DFT results

When K2TlUBr6 [C2/m, monoclinic] is calculated with r²SCAN+U, the valence-band effective DOS at 300 K is 5.3e+20 cm^-3, the energy separation to the next valence band of the same spin is 0.04 eV and the energy separation between the spin-up and spin-down valence-band maxima is 2.00 eV.